NpIr₃B₂ (#191) by r2SCAN meta-GGA -> mean Bader charge (Np) 1.47 e, mean Bader charge (Ir) -0.52 e, mean Bader charge (B) 0.05 e
KNaAl₂O(AsO₄)₂ (#62) by r2SCAN meta-GGA -> mean Bader charge (K) 0.89 e, mean Bader charge (Na) 0.91 e, mean Bader charge (Al) 2.60 e, mean Bader charge (As) 2.83 e, mean Bader charge (O) -1.41 e
CsRbSiTeS2 (C2/m) by r²SCAN+rVV10 -> mean Bader charge (Cs) 0.81 e, mean Bader charge (Rb) 0.81 e, mean Bader charge (Si) 2.19 e, mean Bader charge (Te) -0.94 e, mean Bader charge (S) -1.43 e
La2Pd4GeP3 (P4mm) by r2SCAN meta-GGA -> mean Bader charge (La) 1.62 e, mean Bader charge (Pd) -0.33 e, mean Bader charge (Ge) -0.06 e, mean Bader charge (P) -0.62 e